First-principles data

In2Te3 (P1), sheet, 1 layer; LDA; ionization potential (IP) 5.24 eV
Ag2TeI6, sheet; PBEsol; ionization potential (IP) 5.68 eV
MgHgI₂, (11-20)-oriented film, approximately 8 Å thick, indexed in the ordered unit cell, with Cl on the outermost I sites; r²SCAN+D3(BJ); ionization potential (IP) 5.39 eV
SrSbO₂Cl(110) slab (P2₁/m), 10.5 Å slab; WC; ionization potential (IP) 5.82 eV